formula	symmetry	case	method	result	experimental value
Cs2Hg5Cl12	C2/m, #12	-	r2SCAN+rVV10	calculated density 5.09 g/cm^3; energy relative to the most stable decomposition products 9 meV per atom; cohesive energy 2.29 eV per atom	-
zinc fluoride	I-42d, #122	-	DFT (PBE)	calculated density 2.32 g/cm^3; energy relative to the most stable decomposition products 89 meV per atom; cohesive energy 3.35 eV per atom	ZnF2 (P42/mnm): cohesive energy = 244.8 kcal/mol; ZnF2 (tetragonal, P42/mnm): density = 4.84 g/cm³
Ca3Fe3O8	Cm, #8	-	r2SCAN+U	calculated density 4.22 g/cm^3; energy relative to the most stable decomposition products 31 meV per atom	-
TiBeC	P4/nmm	-	r2SCAN meta-GGA	calculated density 4.42 g/cm^3; energy relative to the most stable decomposition products 247 meV per atom; cohesive energy 5.80 eV per atom; DOS at E_F 0.23 per eV per atom	-
Ba2SbI	R-3m, #166	-	DFT (PBE)	calculated density 4.64 g/cm^3; energy relative to the most stable decomposition products -44 meV per atom; cohesive energy 3.37 eV per atom	-
Hf2Co7	C2/m, #12	treated as non-magnetic	r2SCAN meta-GGA	calculated density 11.66 g/cm^3; cohesive energy 5.06 eV per atom; DOS at E_F 1.472 per eV per atom	-
CsRbSe	P4/nmm, #129	-	r2SCAN+rVV10	calculated density 3.63 g/cm^3; energy relative to the most stable decomposition products 34 meV per atom; cohesive energy 2.72 eV per atom	-
Ti3Ni8In5	Pm-3m, #221	-	r2SCAN meta-GGA	calculated density 8.63 g/cm^3; energy relative to the most stable decomposition products 55 meV per atom; cohesive energy 4.26 eV per atom; DOS at E_F 0.60 per eV per atom	-
VBrF	R-3m, #166	-	r2SCAN+rVV10	calculated density 4.66 g/cm^3; energy relative to the most stable decomposition products 156 meV per atom; cohesive energy 4.45 eV per atom	-
Li5CuO3	Cccm, #66	-	r2SCAN meta-GGA	calculated density 3.07 g/cm^3; energy relative to the most stable decomposition products 27 meV per atom; cohesive energy 3.98 eV per atom	-
CuMoO4-III	P-1	-	r2SCAN meta-GGA	calculated density 5.56 g/cm^3; energy relative to the most stable decomposition products -7 meV per atom; cohesive energy 5.13 eV per atom	-
CuMgNi3O5	C2, #5	-	r2SCAN meta-GGA	calculated density 6.20 g/cm^3; energy relative to the most stable decomposition products 39 meV per atom; cohesive energy 4.80 eV per atom	-